Task: estimate the BSE on r²SCAN result for Ag2VO2(PO4) in No. 12.
Answer: O K-edge linear dichroism 1.53 Mb and energy of the first O K-edge peak below the conduction band minimum (BSE) 1.3 eV

Task: estimate the BSE on r²SCAN result for Ho2O2(CN2) in P-3m1.
Answer: O K-edge linear dichroism 1.61 Mb and energy of the first O K-edge peak below the conduction band minimum (BSE) 0.9 eV

Q: What does BSE on r²SCAN give for Ga2MoO6 in P42/mnm?
A: The O K-edge linear dichroism is 1.60 Mb and the energy of the first O K-edge peak below the conduction band minimum (BSE) is 0.6 eV.

Task: estimate the BSE on r²SCAN result for BaGa2Sb2O7 in No. 5.
Answer: O K-edge linear dichroism 2.46 Mb and energy of the first O K-edge peak below the conduction band minimum (BSE) 1.4 eV